When a neutral S antisite on the Te site (site 2 of 3) in Sn4S5Te3 (Pm, no. 6) (24-atom supercell, referenced to the pure elements) is calculated with HSE06+D3(BJ) (remark: doubtful: it includes the strain energy of another functional's geometry), the defect formation energy is -0.67 eV.
When a neutral Ba vacancy (14-fold site) in Ba6PdN (C2/m) (32-atom cell, from the pure elements) is calculated with r²SCAN, the defect formation energy is 1.00 eV.
We ran r²SCAN on a neutral Ga antisite on the P site (site 2 of 2) in Ga4NP2As (Pm, no. 6) (32-atom supercell, referenced to the pure elements) and found that its defect formation energy is 2.50 eV.
We ran r²SCAN on a neutral As interstitial in CuGeAsTe (R3m, no. 160) (28-atom supercell, referenced to the pure elements) and found that its defect formation energy is 2.04 eV.